Simulation summary

Formula, System, Functional, Remark, Result
densified form of amorphous SiO2, "reaction Si-O + HF → Si-F + H-O of one molecule with one Si-O bond, encounter complex before reaction at one typical 1.63 Å bond, first shell of attacked Si: 4 O, of departing O: 2 Si, angle at O 131°", r²SCAN+rVV10, the glass is a bond-switching model, d(Si–O) between the attacked and leaving atoms 1.63 Å; distance from the molecule-derived F to the attacked Si site 5.15 Å; distance between the F of the molecule and the transferred H 0.95 Å; internuclear distance r from the migrating H to the leaving-group O 6.09 Å
Si27C18O45H54 supercell representing low-k OSG (SiCOH) with 2 terminal methyls per 3 Si, "reaction Si-O + H2 → Si-H + H-O of one molecule with one Si-O bond, encounter complex before reaction at one typical 1.61 Å bond, first shell of attacked Si: 4 O, of departing O: 2 Si, angle at O 145°", r²SCAN+rVV10, the glass is a bond-switching model, d(Si–O) between the attacked and leaving atoms 1.61 Å; Si–H distance (attacked atom to the molecule's attacking atom) 3.89 Å; distance between the attacking H of the molecule and the transferred H 0.75 Å; internuclear distance r from the migrating H to the leaving-group O 4.63 Å